Crystal & Symmetry & Theory & Remark & Result \\
\hline
Sr$_2$AgSn$_8$ & No. 123 & DFT (r2SCAN) & - & N(E$_F$) 0.46 per eV per atom \\
Co$_4$Ni$_8$Cu & No. 12 & DFT (r2SCAN) & - & bare plasma frequency ω$_{pl}$ 5.84 eV; root mean square (RMS) electron velocity on the Fermi surface 4.03 ×10⁵ m/s; bulk resistivity × electron mean free path 9.58 ×10⁻¹⁶ Ω m²; ω$_p$,min 5.70 eV; maximum plasma frequency 5.99 eV; resistivity × MFP along the best axis 9.06 ×10⁻¹⁶ Ω m² \\
V$_4$ZnC$_2$S & No. 187 & DFT (r2SCAN) & - & mean net atomic charge of V from Bader analysis 1.32 e; mean net atomic charge of Zn from Bader analysis -0.53 e; mean net atomic charge of C from Bader analysis -1.80 e; mean net atomic charge of S from Bader analysis -1.15 e \\
Mg7Ag2In & P3m1 & DFT (r2SCAN) & - & mean net atomic charge of Mg from Bader analysis 1.38 e; mean net atomic charge of Ag from Bader analysis -3.27 e; mean net atomic charge of In from Bader analysis -3.11 e \\
Ru$_2$SnP & No. 59 & DFT (r2SCAN) & metallic, and in good metals electrons carry most of the heat & ratio of bulk to shear moduli (K/G) 2.41; speed of longitudinal sound waves 5.58 km s⁻¹; transverse sound velocity 2.88 km s⁻¹; mean sound velocity v$_m$ 3.23 km s⁻¹; characteristic Debye temperature Θ 381 K; glass limit of κ$_{lat}$ 0.99 W/m·K \\
Sc12TiIn3 & P4/mmm & DFT (r2SCAN) & - & number of electrons per f.u. not assigned to any atom 0.62 \\
ordered Cs$_{1.5}$Rb$_{0.5}$CdGe & No. 6 & DFT (r2SCAN) & - & conduction-band effective mass 0.56 m_e \\
Mg$_3$CuZn$_2$ & No. 65 & DFT (r2SCAN) & - & orbital-resolved DOS at E$_F$ for Cu 3d (eV⁻¹ per Cu atom) 0.053; orbital-resolved DOS at E$_F$ for Zn 3d (eV⁻¹ per Zn atom) 0.004 \\